{"formula": "Pb2HfSnO6", "sg": "Pmm2", "xc": "HSE06", "calculated energy band gap [eV]": 3.46}
{"formula": "Zn5S4Se", "sg": "I-4m2", "case": "under biaxial strain of +2.4% in the (001) plane", "xc": "r2SCAN", "electron effective mass [mₑ]": 0.18}
{"formula": "HfZrTi2O8", "sg": "Imm2", "xc": "PBEsol", "V/N [A^3/atom]": 11.5}
{"formula": "ScInAlN3", "sg": "P3m1", "xc": "MACE-MPA-0 (machine-learned potential)", "bulk modulus B0 [GPa]": 205}